DFT results

[r2SCAN] Ru (space group P63/mmc), Sc on Ru's site: Bader charge on Sc = 1.49 e, Sc magnetic moment = 0 Bohr magnetons, shortest scandium-ruthenium distance = 2.70 Å
[r2SCAN] single interstitial Sc atom in a-La2O3, charge +3, mean over cells (remark: a learned potential made the glass): Q_Bader(Sc) at the initial minimum of the migration path = 2.05 e, total spin magnetic moment at the initial NEB endpoint = 0.0 Bohr magnetons, distance between Sc and the closest neighboring atom in the initial configuration for migration = 1.99 Å, network deformation energy of the glass in the initial configuration of the diffusion hop = 3.46 eV
[r2SCAN] cobalt disilicide (space group Fm-3m), (111) cleavage with Sc replacing Co atoms at the fracture plane, fluorite-type structure, 2.05 Sc per nm² or 1 per 4 primitive cells of the plane, neutral cell, cut between atomic planes 1.53 Å apart, with Si outermost on both sides, with Sc on the relaxed surface after cleaving: Bader charge on Sc = 1.52 e, shortest scandium-silicon distance = 2.81 Å, height of scandium relative to the outermost substrate atom = -0.40 Å
[r2SCAN] monoclinic HfO2 (space group P21/c), S on O's site next to Sc on Hf's site, charge +3, on the O site with 3 Hf at 2.04 to 2.14 Å, atom: Sc with 6 O at 2.02 to 2.39 Å and 1 S at 2.48 Å, part of the defect: ground-state Bader charge of Sc = 2.03 e
[r2SCAN] zinc monosulfide (space group F-43m), substitutional Sc on the Zn site at the (111) intrinsic stacking fault, charge +1: net atomic charge of Sc from Bader analysis, site nearest the fault plane = 1.85 e, nearest-neighbor distance of Sc on the site nearest the fault plane = 2.441 Å, Q_Bader(Sc), far from the fault = 1.85 e, nearest-neighbor distance of Sc far from the fault = 2.44 Å
[r2SCAN] gallium mononitride (space group P63mc), (10-10) cleavage with Sc replacing Ga atoms at the fracture plane, wurtzite structure, 1.51 Sc per nm² or 1 per 4 primitive cells of the plane, neutral cell, cut between atomic planes 1.84 Å apart, with Ga and N outermost on both sides, with Sc in the crystal before cleaving: Bader charge on Sc = 1.89 e, shortest scandium-nitrogen distance = 2.057 Å, expansion perpendicular to the sheet = 0.06 Å